[HSE06] triclinic ZnCdHgO3 (P1): calculated Eg = 0.55 eV
[HISS] tetragonal Cu2ZnSnS4 (I-4), (001) in-plane biaxial strain of +3.6%, no out-of-plane cell relaxation: calculated Eg = 1.94 eV
[WC] rhombohedral Li4ZnN2 (R-3m): calculated Eg = 1.07 eV
[HSE06] rhombohedral Cd4STe3 (R3m): calculated Eg = 1.06 eV
[HSE06] WAl3 (P4/mmm): calculated Eg = 0.00 eV
[HSE06] Ga7P2As3Sb2 (R3m), on the lattice of In7P2As3Sb2: calculated Eg = 0.00 eV
[HSE06] orthorhombic RhCu3 (Cmmm): calculated Eg = 0.00 eV
[r²SCAN+D3(BJ)] rhombohedral NaScSe2 (R3m): calculated Eg = 1.66 eV
[MS2] tetragonal CsAgMgTe2 (I-4m2): calculated Eg = 2.02 eV
[HSE06] CdZnS2 (R3m), -2.4% uniaxial strain along [0001], other dimensions held: calculated Eg = 2.56 eV
[LDA] Li2MgCdN2 (R3m), on the lattice of Li2MgZnN2: calculated Eg = 1.12 eV
[r²SCANh] monoclinic PbCd3S4 (Cm): calculated Eg = 2.24 eV